DFT results

* amorphous multicomponent oxide with In, Ga and Zn cations in a mole ratio of 1:3:6, Zn atom (neighbours O at 1.87, 1.92 and 1.95 Å; nearest metal Zn at 2.86 Å; 2.2 Å from the defect) at an O vacancy (charge +1; the missing O was bonded to 1 Ga and 3 Zn; nearest metals Zn at 1.7 Å, Zn at 1.9 Å, Zn at 2.2 Å, Zn at 2.9 Å and Ga at 2.9 Å): LAK on r²SCAN geometries (remark: not checked against measurements; a learned potential made the glass; the isotropic part lacks core polarization; this form is never the stable one in HSE06) isotropic ⁶⁷Zn hyperfine coupling constant 75.0 MHz, principal value of A(⁶⁷Zn) with the smallest magnitude 64.0 MHz, intermediate-magnitude ⁶⁷Zn A-tensor principal component 69.0 MHz, ⁶⁷Zn hyperfine coupling Azz (largest-magnitude principal value) 91.0 MHz
* amorphous multicomponent oxide with In, Ga and Zn cations in a mole ratio of 1:2:1, Zn atom (neighbours O at 1.91, 1.91 and 1.92 Å; nearest metal Zn at 3.08 Å; 2.05 Å from the defect) at an O vacancy (charge +1; the missing O was bonded to 2 In, 1 Ga and 1 Zn; nearest metals Zn at 2.1 Å, In at 2.2 Å, In at 2.3 Å, Ga at 2.5 Å and In at 3.3 Å): r²SCAN (remark: not checked against measurements; a learned potential made the glass; the isotropic part lacks core polarization; this form is never the stable one in HSE06) isotropic ⁶⁷Zn hyperfine coupling constant 132 MHz, principal value of A(⁶⁷Zn) with the smallest magnitude 124 MHz, intermediate-magnitude ⁶⁷Zn A-tensor principal component 126 MHz, ⁶⁷Zn hyperfine coupling Azz (largest-magnitude principal value) 146 MHz
* amorphous ternary oxide containing indium and zinc in a mole ratio of 1 to 5, Zn atom (neighbours O at 1.95, 2.01, 2.04 and 2.05 Å; nearest metal Zn at 2.78 Å; 2.26 Å from the defect) at an O vacancy holding one H (charge 0; as H on metal; the missing O was bonded to 1 In and 2 Zn; nearest metals In at 1.7 Å, Zn at 2.2 Å, Zn at 2.5 Å, Zn at 2.6 Å and Zn at 3.1 Å): r²SCAN (remark: not checked against measurements; a learned potential made the glass; the isotropic part lacks core polarization; this form is never the stable one in HSE06) isotropic ⁶⁷Zn hyperfine coupling constant -4.3 MHz, principal value of A(⁶⁷Zn) with the smallest magnitude -4.0 MHz, intermediate-magnitude ⁶⁷Zn A-tensor principal component -4.1 MHz, ⁶⁷Zn hyperfine coupling Azz (largest-magnitude principal value) -4.8 MHz
* amorphous ternary oxide containing gallium and zinc in a mole ratio of 1 to 5, Zn atom (neighbours O at 1.90, 1.90, 2.09 and 2.13 Å; nearest metal Ga at 2.74 Å; 2.23 Å from the defect) at an O vacancy (charge +1; the missing O was bonded to 1 Ga and 3 Zn; nearest metals Ga at 1.5 Å, Zn at 1.9 Å, Zn at 2.2 Å, Zn at 2.3 Å and Zn at 3.4 Å): r²SCAN (remark: not checked against measurements; a learned potential made the glass; the isotropic part lacks core polarization; this form is never the stable one in HSE06) isotropic ⁶⁷Zn hyperfine coupling constant -11.5 MHz, principal value of A(⁶⁷Zn) with the smallest magnitude -9.3 MHz, intermediate-magnitude ⁶⁷Zn A-tensor principal component -11.4 MHz, ⁶⁷Zn hyperfine coupling Azz (largest-magnitude principal value) -13.9 MHz
* amorphous ternary oxide containing indium and zinc in a mole ratio of 1 to 3, Zn atom (neighbours O at 1.85, 1.87 and 2.24 Å; nearest metal Zn at 2.67 Å; 2.44 Å from the defect) at an O vacancy (charge +1; the missing O was bonded to 2 In and 2 Zn; nearest metals In at 2.0 Å, Zn at 2.4 Å, In at 2.5 Å, Zn at 2.7 Å and Zn at 2.8 Å): HSE06 on r²SCAN geometries (remark: not checked against measurements; a learned potential made the glass; it may ionize in a larger cell; the isotropic part lacks core polarization; this form is never the stable one in HSE06) isotropic ⁶⁷Zn hyperfine coupling constant 51.4 MHz, principal value of A(⁶⁷Zn) with the smallest magnitude 44.7 MHz, intermediate-magnitude ⁶⁷Zn A-tensor principal component 50.4 MHz, ⁶⁷Zn hyperfine coupling Azz (largest-magnitude principal value) 59.2 MHz
* amorphous Ga-Zn oxide (Ga:Zn = 1:2), Zn atom (neighbours O at 1.89, 1.91 and 2.01 Å; nearest metal Zn at 2.76 Å; 2.25 Å from the defect) at an O vacancy (charge +1; the missing O was bonded to 1 Ga and 3 Zn; nearest metals Ga at 1.6 Å, Zn at 2.3 Å, Zn at 2.4 Å, Zn at 2.5 Å and Ga at 3.5 Å): HSE06 on r²SCAN geometries (remark: not checked against measurements; a learned potential made the glass; the isotropic part lacks core polarization; this form is never the stable one in HSE06) isotropic ⁶⁷Zn hyperfine coupling constant 95.0 MHz, principal value of A(⁶⁷Zn) with the smallest magnitude 86.0 MHz, intermediate-magnitude ⁶⁷Zn A-tensor principal component 89.0 MHz, ⁶⁷Zn hyperfine coupling Azz (largest-magnitude principal value) 111 MHz
* amorphous InGaZnO4 of low density (4.75 g/cm³), Zn atom (neighbours O at 1.92, 1.94, 1.95 and 2.25 Å; H at 1.78 Å; nearest metal Zn at 2.92 Å; 1.78 Å from the defect) at interstitial H (charge 0; as H on metal; nearest metals Zn at 1.8 Å, Zn at 1.8 Å, In at 2.7 Å, Ga at 2.9 Å and In at 3.1 Å): HSE06 on r²SCAN geometries (remark: a learned potential made the glass; the structure isn't a minimum in HSE06; the isotropic part lacks core polarization; this form is never the stable one in HSE06) isotropic ⁶⁷Zn hyperfine coupling constant -64.2 MHz, principal value of A(⁶⁷Zn) with the smallest magnitude -53.4 MHz, intermediate-magnitude ⁶⁷Zn A-tensor principal component -58.8 MHz, ⁶⁷Zn hyperfine coupling Azz (largest-magnitude principal value) -80.4 MHz
* amorphous In-Ga-Zn oxide (In:Ga:Zn = 1:1:4), Zn atom (neighbours O at 1.91, 1.98 and 2.06 Å; nearest metal Zn at 2.86 Å; 1.83 Å from the defect) with the most spin in its sphere at an O vacancy (charge +1; the missing O was bonded to 4 Zn; nearest metals Zn at 1.8 Å, Zn at 1.9 Å, Zn at 2.0 Å, Zn at 2.3 Å and Ga at 3.5 Å): LAK on r²SCAN geometries (remark: not checked against measurements; a learned potential made the glass; the isotropic part lacks core polarization; this form is never the stable one in HSE06) isotropic ⁶⁷Zn hyperfine coupling constant 219 MHz, principal value of A(⁶⁷Zn) with the smallest magnitude 208 MHz, intermediate-magnitude ⁶⁷Zn A-tensor principal component 210 MHz, ⁶⁷Zn hyperfine coupling Azz (largest-magnitude principal value) 238 MHz
* amorphous ternary oxide containing indium and zinc in a mole ratio of 1 to 2, Zn atom (neighbours O at 1.86 and 1.89 Å; nearest metal Zn at 2.65 Å; 2.22 Å from the defect) with the most spin in its sphere at an O vacancy holding one H (charge 0; as H on metal; the missing O was bonded to 1 In and 3 Zn; nearest metals Zn at 2.0 Å, Zn at 2.2 Å, Zn at 2.3 Å, In at 2.4 Å and Zn at 2.7 Å): HSE06 on r²SCAN geometries (remark: not checked against measurements; a learned potential made the glass; it may ionize in a larger cell; the isotropic part lacks core polarization; this form is never the stable one in HSE06) isotropic ⁶⁷Zn hyperfine coupling constant 304 MHz, principal value of A(⁶⁷Zn) with the smallest magnitude 291 MHz, intermediate-magnitude ⁶⁷Zn A-tensor principal component 298 MHz, ⁶⁷Zn hyperfine coupling Azz (largest-magnitude principal value) 325 MHz
* amorphous ternary oxide containing gallium and zinc in a mole ratio of 1 to 1, Zn atom (neighbours O at 1.93, 1.95, 1.95 and 2.11 Å; nearest metal Zn at 2.75 Å; 3.79 Å from the defect) at an O vacancy (charge +1; the missing O was bonded to 1 Ga and 2 Zn; nearest metals Ga at 1.6 Å, Zn at 1.8 Å, Zn at 2.3 Å, Ga at 3.1 Å and Ga at 3.5 Å): r²SCAN (remark: not checked against measurements; a learned potential made the glass; the isotropic part lacks core polarization; this form is never the stable one in HSE06) isotropic ⁶⁷Zn hyperfine coupling constant -4.2 MHz, principal value of A(⁶⁷Zn) with the smallest magnitude -3.9 MHz, intermediate-magnitude ⁶⁷Zn A-tensor principal component -4.3 MHz, ⁶⁷Zn hyperfine coupling Azz (largest-magnitude principal value) -4.6 MHz
* amorphous multicomponent oxide with In, Ga and Zn cations in a mole ratio of 5:1:6, Zn atom (neighbours O at 1.96, 1.97, 2.14, 2.14 and 2.15 Å; nearest metal Zn at 2.85 Å; 4.08 Å from the defect) at interstitial H (charge 0; as H on metal; nearest metals Zn at 1.7 Å, Zn at 1.7 Å, In at 3.0 Å, Ga at 3.3 Å and Zn at 3.7 Å): r²SCAN (remark: a learned potential made the glass; the structure isn't a minimum in HSE06; the isotropic part lacks core polarization; this form is never the stable one in HSE06) isotropic ⁶⁷Zn hyperfine coupling constant -13.8 MHz, principal value of A(⁶⁷Zn) with the smallest magnitude -10.7 MHz, intermediate-magnitude ⁶⁷Zn A-tensor principal component -13.1 MHz, ⁶⁷Zn hyperfine coupling Azz (largest-magnitude principal value) -17.5 MHz
* amorphous ternary oxide containing gallium and zinc in a mole ratio of 5 to 1, Zn atom (neighbours O at 1.89, 1.90 and 1.92 Å; H at 1.64 and 1.96 Å; nearest metal Zn at 2.90 Å; 1.64 Å from the defect) at an O vacancy holding two H (charge +1; as two H on metals; the missing O was bonded to 2 Ga and 2 Zn; nearest metals Ga at 2.0 Å, Zn at 2.0 Å, Zn at 2.3 Å, Ga at 2.4 Å and Ga at 3.3 Å): LAK on r²SCAN geometries (remark: a learned potential made the glass; the isotropic part lacks core polarization; this form is never the stable one in HSE06) isotropic ⁶⁷Zn hyperfine coupling constant -81.0 MHz, principal value of A(⁶⁷Zn) with the smallest magnitude -58.0 MHz, intermediate-magnitude ⁶⁷Zn A-tensor principal component -76.0 MHz, ⁶⁷Zn hyperfine coupling Azz (largest-magnitude principal value) -107 MHz
* amorphous multicomponent oxide with In, Ga and Zn cations in a mole ratio of 1:1:2, Zn atom (neighbours O at 1.89, 1.98 and 1.98 Å; nearest metal Ga at 2.75 Å; 1.84 Å from the defect) at an O vacancy (charge +1; the missing O was bonded to 1 In, 1 Ga and 2 Zn; nearest metals Zn at 1.8 Å, Ga at 1.9 Å, In at 2.2 Å, Zn at 2.4 Å and In at 3.4 Å): HSE06 on r²SCAN geometries (remark: not checked against measurements; a learned potential made the glass; it may ionize in a larger cell; the isotropic part lacks core polarization; this form is never the stable one in HSE06) isotropic ⁶⁷Zn hyperfine coupling constant 56.6 MHz, principal value of A(⁶⁷Zn) with the smallest magnitude 48.1 MHz, intermediate-magnitude ⁶⁷Zn A-tensor principal component 52.1 MHz, ⁶⁷Zn hyperfine coupling Azz (largest-magnitude principal value) 69.8 MHz
* amorphous multicomponent oxide with In, Ga and Zn cations in a mole ratio of 3:2:1, Zn atom (neighbours O at 1.93, 1.99, 2.01 and 2.12 Å; H at 1.68 Å; nearest metal In at 3.06 Å; 1.68 Å from the defect) at interstitial H (charge 0; as H on metal; nearest metals Zn at 1.7 Å, Ga at 2.5 Å, In at 2.8 Å, Ga at 2.9 Å and In at 2.9 Å): LAK on r²SCAN geometries (remark: a learned potential made the glass; the isotropic part lacks core polarization; this form is never the stable one in HSE06) isotropic ⁶⁷Zn hyperfine coupling constant -66.1 MHz, principal value of A(⁶⁷Zn) with the smallest magnitude -43.4 MHz, intermediate-magnitude ⁶⁷Zn A-tensor principal component -64.6 MHz, ⁶⁷Zn hyperfine coupling Azz (largest-magnitude principal value) -90.2 MHz
* amorphous multicomponent oxide with In, Ga and Zn cations in a mole ratio of 2:1:2, Zn atom (neighbours O at 1.95, 1.98, 2.04 and 2.09 Å; nearest metal Zn at 2.92 Å; 3.44 Å from the defect) at an O vacancy holding one H (charge 0; as H on metal; the missing O was bonded to 1 In, 1 Ga and 1 Zn; nearest metals Ga at 1.8 Å, Zn at 1.9 Å, In at 2.7 Å, Zn at 3.0 Å and Zn at 3.3 Å): LAK on r²SCAN geometries (remark: not checked against measurements; a learned potential made the glass; it may ionize in a larger cell; the isotropic part lacks core polarization; this form is never the stable one in HSE06) isotropic ⁶⁷Zn hyperfine coupling constant 20.0 MHz, principal value of A(⁶⁷Zn) with the smallest magnitude 18.5 MHz, intermediate-magnitude ⁶⁷Zn A-tensor principal component 19.2 MHz, ⁶⁷Zn hyperfine coupling Azz (largest-magnitude principal value) 22.2 MHz
* amorphous multicomponent oxide with In, Ga and Zn cations in a mole ratio of 4:2:3, Zn atom (neighbours O at 1.90, 1.90 and 2.07 Å; nearest metal In at 2.89 Å; 2.14 Å from the defect) at an O vacancy (charge +1; the missing O was bonded to 1 In, 1 Ga and 1 Zn; nearest metals In at 1.5 Å, Zn at 2.1 Å, Zn at 2.8 Å, Ga at 3.2 Å and Ga at 3.4 Å): r²SCAN (remark: not checked against measurements; a learned potential made the glass; the isotropic part lacks core polarization; this form is never the stable one in HSE06) isotropic ⁶⁷Zn hyperfine coupling constant 54.5 MHz, principal value of A(⁶⁷Zn) with the smallest magnitude 48.6 MHz, intermediate-magnitude ⁶⁷Zn A-tensor principal component 51.7 MHz, ⁶⁷Zn hyperfine coupling Azz (largest-magnitude principal value) 63.3 MHz